According to binary-encounter-Bethe (BEB) theory on G0W0 levels//ωB97X-D3(BJ), gaseous FeOF2 (name: difluorooxoiron) (remark: not checked against measurements) has a total electron-impact ionization cross section at 15 eV of 0.167 Å², a total electron-impact ionization cross section at 20 eV of 1.33 Å², a total electron-impact ionization cross section at 30 eV of 3.38 Å², a total electron-impact ionization cross section at 50 eV of 5.61 Å², a total electron-impact ionization cross section at 70 eV of 6.56 Å² and a total electron-impact ionization cross section at 100 eV of 7.07 Å².
According to binary-encounter-Bethe (BEB) theory on Hartree-Fock orbitals with an ωB97M-V threshold, gaseous CN (name: cyano radical) (remark: not checked against measurements) has a total electron-impact ionization cross section at 15 eV of 0.0876 Å².
At the binary-encounter-Bethe (BEB) theory on G0W0 levels//ωB97X-D3(BJ) level, gaseous WO2Cl2 (name: dichlorodioxotungsten) (remark: not checked against measurements) shows a total electron-impact ionization cross section at 15 eV of 0.937 Å², a total electron-impact ionization cross section at 20 eV of 4.04 Å², a total electron-impact ionization cross section at 30 eV of 8.32 Å², a total electron-impact ionization cross section at 50 eV of 12.1 Å², a total electron-impact ionization cross section at 70 eV of 13.2 Å² and a total electron-impact ionization cross section at 100 eV of 13.1 Å².